r2SCAN+rVV10 gives a short-circuited metal-insulator-metal stack (metal: Pt(111), insulator: wurtzite AlN(0001)) (8 cation planes thick, fcc Pt strained to fit the film, abrupt single-domain model, with 2/3 N added for each outermost cation at its top interface, polarized toward the top interface) (remark: not checked against measurements; an electrode reconstructed; an electrode reconstructed in the reference capacitor; includes any change in the interface's reconstruction) a nitridation energy of the stoichiometric interface (relative to N2 at 0 K, uncorrected) of 0.86 eV per N added. r2SCAN+rVV10 gives FE Hf0.5Zr0.5O2(111) (Pca2_1) between (111)-oriented rhodium plates with no voltage across them (6 cation planes thick, ordered alloy, fcc Rh strained to fit the film, abrupt single-domain model, polarization counted from cubic fluorite, with 1/2 N added for each outermost cation at its top interface, polarized toward the top interface) (remark: not checked against measurements; includes any change in the interface's reconstruction) a nitridation energy of the stoichiometric interface (relative to N2 at 0 K, uncorrected) of -0.38 eV per N added. RPBE on r2SCAN+rVV10 geometries gives a short-circuited Ru(0001)/HfO2(111)/Ru(0001) capacitor with a polar Pca2_1 film (6 cation planes thick, hcp Ru strained to fit the film, abrupt single-domain model, polarization counted from cubic fluorite, with 1/2 N added for each outermost cation at its top interface, polarized toward the top interface) (remark: not checked against measurements; includes any change in the interface's reconstruction) a nitridation energy of the stoichiometric interface (relative to N2 at 0 K, uncorrected) of -0.46 eV per N added. PBEsol with a finer k-mesh on r2SCAN+rVV10 geometries predicts that a shorted capacitor of wurtzite Al0.67Sc0.33N (0001) between Ru(0001) electrodes (8 cation planes thick, ordered alloy with zigzag chains of the rarer cation, hcp Ru strained to fit the film, abrupt single-domain model, with 1/3 N added for each outermost cation at its top interface, polarized away from the top interface) (remark: not checked against measurements; includes any change in the interface's reconstruction) has a nitridation energy of the stoichiometric interface (relative to N2 at 0 K, uncorrected) of 0.77 eV per N added.